DFT results

ZnSe (space group P42/mnm)
functional: HSE06@PBE
calculated direct gap Eg,dir: 2.484 eV
measured: ZnSe (F-43m): band gap = 2.6 eV (0 K)

2H delafossite AgAlO2, external pressure of 8 GPa
functional: PBE+D2
calculated direct gap Eg,dir: 2.796 eV